## elementary step OH* + * → H* + O* on Ru(101̄5) with 8.9 O/nm² pre-adsorbed, slab area 1.35 × 10⁻¹⁴ cm² per cell
r²SCAN+rVV10//rev-vdW-DF2 results
remark: the same calculation in rev-vdW-DF2 missed its lab check on clean surfaces' barriers; the layer rearranges into a higher form than its reference, and a lower one may exist; the barrier may be too high, as the path starts above the reactants' lowest state; the search may have missed a lower arrangement of the layer
activation barrier relative to the adsorbed reactant: 1.48 eV
reverse reaction barrier with respect to separately adsorbed products: 0.80 eV

## the reaction CH3CN* → CH2CN* + H* on Mo(110)
optB88-vdW//rev-vdW-DF2 results
remark: the same calculation in rev-vdW-DF2 missed its lab check
activation barrier relative to the adsorbed reactant: 1.00 eV
transition-state energy relative to the gas-phase reactant: -2.11 eV

## cyclo[CCH(O)CHCHCH](ads) → CCHCHCHCHO(ads) on Rh(211)
rev-vdW-DF2 results
remark: this method missed its lab check
activation barrier relative to the adsorbed reactant: 0.81 eV

## the reaction Ta((CH3)3CN)(N(CH3)2)2* → Ta(N(CH3)2)2* + (CH3)3CN* on N-terminated ε-TaN(10-11)
RPBE//rev-vdW-DF2 results
remark: the saddle has no imaginary mode on a rigid slab
activation barrier relative to the adsorbed reactant: 1.19 eV

## cyclo[C(CCH)CCCHCH](ads) → CHCC(C)CHCHC(ads) on Ir(211)
r²SCAN+rVV10//rev-vdW-DF2 results
remark: the same calculation in rev-vdW-DF2 missed its lab check
activation barrier relative to the adsorbed reactant: 0.91 eV

## reaction chain-C6* → CCCC* + C2* on Si-terminated MnP-type RhSi(011) (axes b < a < c), chain-C6: a chain of bare carbon atoms
rev-vdW-DF2 results
remark: this method missed its lab check
activation barrier relative to the adsorbed reactant: 1.71 eV

## the reaction SiHOCH(CH3)2* → SiOCH(CH3)2* + H* on Si-terminated C49-TiSi2(021) (axes a < c < b)
r²SCAN+rVV10//rev-vdW-DF2 results
remark: the same calculation in rev-vdW-DF2 missed its lab check; the surface itself rearranges
activation barrier relative to the adsorbed reactant: 0.18 eV